First-principles data

We ran r²SCAN+rVV10 on polar Pca2₁ ZrO$_2$ with cation-site Y and anion-site F fractions of 3.12% and 1.56% respectively (zero stress, single Zr$_{31}$YO$_{63}$F SQS, homogeneous polarization switching via the tetragonal phase) and found that its V/N$_{cation}$ at the transition state is 34.15 Å^3 and its calculated band gap E$_g$ (at the transition state) is 4.67 eV. When antipolar Pbca-ZrO$_2$ with 6.25% of the host cations replaced by germanium (epitaxially strained to the (001) plane of the polar phase at -3% biaxial strain, in its own lowest-energy orientation, single Zr$_{30}$Ge$_2$O$_{64}$ SQS) is calculated with r²SCAN+rVV10, the unit-cell volume per cation site is 33.04 Å^3 and the mean in-plane stress (tensile positive) is -2.1 GPa. We ran r²SCAN+rVV10 on magnesium-doped ZrO$_2$ in the polar Pca2_1 phase, Mg on 3.12% of cation sites with compensating V_O on 1.56% of O sites (0% biaxially strained (111) film, disorder represented by a single Zr$_{31}$MgO$_{63}$ SQS, concerted polarization flip along the tetragonal pathway) and found that its V/N$_{cation}$ at the transition state is 33.84 Å^3 and its calculated band gap E$_g$ (at the transition state) is 4.31 eV. When wurtzite GaN with Sc on 16.7% of the cation sites ((0001) film at +2% biaxial strain, one quasi-random Ga40Sc8N48 cell, lowest unconstrained path found for polarization reversal in 48 formula units) is calculated with r²SCAN+rVV10, the V/N$_{cation}$ at the transition state is 24.32 Å^3, the c/a ratio at the saddle point is 1.563 and the calculated band gap E$_g$ (at the transition state) is 2.22 eV.